Simulation summary

| formula | functional | remark | result |
|---|---|---|---|
| HfGe2 on Si(001) | r²SCAN with HSE06 band edges | - | Ec − EF at the interface 0.40 eV; EF − Ev at the interface 0.72 eV |
| ZnSb(100) on a MgS(100) substrate | r²SCAN+rVV10 | - | work of separation 0.23 J/m2; shortest interatomic distance across the interface 3.17 Å; interface dipole 0.01 eV |
| TaC/ZnO(0001) Schottky contact | r2SCAN | - | interfacial energy σ -1.27 J/m2 |
| AuIn2 on 3C-SiC(001) | r2SCAN | - | interfacial energy σ 1.77 J/m2 |
| La on InGaAs2(110) | r²SCAN with HSE06 band edges | this method failed a lab check: a barrier's change between two contacts on one III–V crystal; this method failed a lab check: a barrier's change between two nitrides or other such compounds on Si or Ge | Ec − EF at the interface 0.15 eV; EF − Ev at the interface 0.37 eV |
| junction between HgxCd1−xS (x = 0.0625) and ZnxMg1−xSe (x = 0.3125) grown on InP(001) | HSE06 + SOC | - | conduction-band offset (second layer minus the first layer) 1.008 eV; valence-band offset (first layer minus the second layer) 0.026 eV; theoretical band gap Eg of the first layer 1.961 eV; theoretical band gap Eg of the second layer 2.995 eV |
| Yb3Si5/InAlAs2(110) Schottky contact | r²SCAN with HSE06 band edges | this method failed a lab check: a barrier's change between two contacts on one III–V crystal; this method failed a lab check: a barrier's change between two nitrides or other such compounds on Si or Ge | Ec − EF at the interface 0.30 eV; EF − Ev at the interface 1.06 eV |
| As2Te3(201)/Sc2Te3(001) interface | r²SCAN+rVV10 with HSE06 band edges | - | valence-band offset (film minus the substrate) -0.67 eV; conduction-band offset (film minus the substrate) -0.34 eV |
| junction between AlxGa1−xN (x = 0.625) and AlN grown on GaN(0001) | HSE06 + SOC | - | conduction-band offset (second layer minus the first layer) 0.618 eV; theoretical band gap Eg of the first layer 4.310 eV; theoretical band gap Eg of the second layer 5.080 eV |
| InGaN2(110) [wurtzite (10-10)]/Ca2GeO4(100) interface | r²SCAN+rVV10 with HSE06 band edges | - | valence-band offset (film minus the substrate) 2.10 eV; conduction-band offset (film minus the substrate) -1.76 eV |
| R-3m Sb(01-15) on Pa-3 RuS2(100) | r²SCAN+rVV10 | - | shortest interatomic distance across the interface 2.62 Å; interface dipole -0.61 eV |
| Zr3V/amorphous SiO2 interface | r2SCAN | a learned potential made the glass | effective work function of the metal on the dielectric 3.604 eV; separated-electrode WF 3.428 eV; unrelaxed interfacial separation energy per unit area 2.932 J/m2 |
| TaC(100)/MgF2(110) interface | r²SCAN+rVV10 with HSE06 band edges | this method failed a lab check: a barrier's change between two metals on one substrate | Ec − EF at the interface 1.85 eV; EF − Ev at the interface 7.78 eV |
| Mo3Ga/AlGaN2(10-10) Schottky contact | r2SCAN | - | interfacial energy σ 2.30 J/m2 |
| MgSiN2(100)/TbAsO4(110) interface | r²SCAN+rVV10 with HSE06 band edges | 4f levels left out | valence-band offset (film minus the substrate) 1.84 eV; conduction-band offset (film minus the substrate) 1.43 eV |
| Pm-3m CoGa(110) on Pm-3m Pd3Sn(110) | r²SCAN+rVV10 | - | work of separation 3.24 J/m2; shortest interatomic distance across the interface 2.60 Å; ΔΦ (film relative to the substrate) 0.70 eV |
| Ca4Sb2O(001) on a CdTe(100) substrate | r²SCAN+rVV10 | - | work of separation 0.75 J/m2; shortest interatomic distance across the interface 2.87 Å; interface dipole -0.93 eV |
| crystalline NbYN2 on amorphous Al2O3 with 7 O/nm² between them | r²SCAN with HSE06 band edges | a learned potential made the glass; doubtful | EF − Ev at the interface 3.197 eV |
| ScTaO4(110) on an AlInAs2(100) [zincblende (110)] substrate | r²SCAN+rVV10 | - | work of separation 0.91 J/m2; shortest interatomic distance across the interface 1.82 Å; interface dipole -1.31 eV |
| Fd-3m La2Hf2O7(110) on P63/mmc LiO(11-20) | r²SCAN+rVV10 with HSE06 band edges | - | valence-band offset (film minus the substrate) -0.91 eV; conduction-band offset (film minus the substrate) 0.63 eV |
| PtGe/Si(100) Schottky contact | r2SCAN | - | interfacial energy σ 0.32 J/m2 |
| Cu3Au(111)/Ta2O5(100) interface | r²SCAN+rVV10 | this method failed a lab check: a work of adhesion's change between two substrates | work of separation 0.67 J/m2; min(W_sep, 2γ_metal) 0.67 J/m2; Young–Dupré contact angle 126 degrees |
| CdSiAs2(110)/ZnGeAs2(110) interface | r²SCAN+rVV10 with HSE06 band edges | not checked against measurements | valence-band offset (film minus the substrate) -0.28 eV; conduction-band offset (film minus the substrate) 0.15 eV |
| RhPb/ZnO(0001) Schottky contact | r²SCAN with HSE06 band edges | this method failed its lab check | Ec − EF at the interface -0.85 eV; EF − Ev at the interface 3.35 eV |